Computed values

Sb3S4 [R-3m] by LDA (remark: doubtful: the cell is unstable against strain in DFT) => elastic constant C11 67.97 GPa, elastic constant C12 78.73 GPa, elastic constant C13 37.00 GPa, elastic constant C33 48.00 GPa, elastic constant C44 24.70 GPa
Tl8Al [I4/mmm], on the lattice of In8Al by PET-OMat-S (machine-learned potential) => elastic constant C11 55.83 GPa, elastic constant C12 37.63 GPa, elastic constant C13 50.77 GPa, elastic constant C33 54.80 GPa, elastic constant C44 9.27 GPa
AgInSe2 [R-3m] by SevenNet-l3i5 (machine-learned potential) => elastic constant C11 89.42 GPa, elastic constant C12 45.67 GPa, elastic constant C13 45.75 GPa, elastic constant C33 82.86 GPa, elastic constant C44 -0.87 GPa
Ag2CuAl3 [P4/mmm] by SevenNet-l3i5 (machine-learned potential) (remark: doubtful: it relaxed to a cell whose proportions differ from the given one's by over 8%) => elastic constant C11 117.3 GPa, elastic constant C12 96.59 GPa, elastic constant C13 86.33 GPa, elastic constant C33 106.6 GPa, elastic constant C44 0.11 GPa
MgLa2SiO6 [R-3] by GGA-PBEsol => elastic constant C11 264.1 GPa, elastic constant C13 100.3 GPa, elastic constant C33 352.0 GPa, elastic constant C44 90.19 GPa, hole mass (harmonic mean over directions) 1.757 m_e
MgBr2 [Fm-3m] by PET-OMAD-S (machine-learned potential) (remark: doubtful: the cell is unstable against strain in DFT) => elastic constant C11 117.7 GPa, elastic constant C12 16.61 GPa, elastic constant C44 -17.99 GPa
Pb3Si3N8 [P-6], on the lattice of Ge3Si3N8 by r²SCAN => elastic constant C11 368.6 GPa, elastic constant C12 211.4 GPa, elastic constant C13 143.1 GPa, elastic constant C33 484.1 GPa, elastic constant C44 -7.47 GPa
Co3Pb2Al [I4/mmm] by PET-OMat-S (machine-learned potential) => elastic constant C11 129.5 GPa, elastic constant C12 89.57 GPa, elastic constant C13 64.64 GPa, elastic constant C33 143.9 GPa, elastic constant C44 -37.77 GPa
Y2Pd12BiP [I4/mmm] by SevenNet-0 (machine-learned potential) => elastic constant C11 109.4 GPa, elastic constant C12 154.1 GPa, elastic constant C13 89.75 GPa, elastic constant C33 144.3 GPa, elastic constant C44 26.96 GPa
Cu2O [Fm-3m] by LDA (remark: doubtful: the cell is unstable against strain in DFT) => elastic constant C11 195.2 GPa, elastic constant C12 138.2 GPa, elastic constant C44 -25.37 GPa
Sc2Pt6B [Fm-3m] by HSE (remark: doubtful: the cell is unstable against strain in DFT) => elastic constant C11 219.7 GPa, elastic constant C12 210.5 GPa, elastic constant C44 -117.2 GPa
YZrCo2 [P4/mmm] by r²SCAN => elastic constant C11 202.6 GPa, elastic constant C12 55.19 GPa, elastic constant C13 53.66 GPa, elastic constant C33 202.7 GPa, elastic constant C44 53.03 GPa, Poisson's ratio (Hill average) 0.250
In2CaGe [Fm-3m] by HSE (remark: doubtful: the cell is unstable against strain in DFT) => elastic constant C11 27.56 GPa, elastic constant C12 46.22 GPa, elastic constant C44 9.08 GPa
NiHg3 [Pm-3m] by PET-OMat-S (machine-learned potential) => elastic constant C11 79.83 GPa, elastic constant C12 72.40 GPa, elastic constant C44 0.27 GPa